InAt3 [C2/m]
functional: rVV10
remark: without LO-TO splitting
highest Γ-point phonon frequency: 133 cm^-1

Ti<sub>3</sub>S<sub>5</sub>Te [P3m1], neutral sulfur vacancy (site 5 of 5), 36-atom cell
functional: r2SCAN+D3(BJ)
average outward displacement of the defect's nearest neighbors: 0.232 Å
max. displacement of host atoms: 0.236 Å

CrRh2 [P-62m]
functional: HSE06
DOS within ~0.2 eV of E<sub>F</sub>: 0.811 states/eV per atom

RbLiCl2 [P4/nmm], (100) surface, 11.8 Å film
functional: r2SCAN
calculated energy band gap: 5.71 eV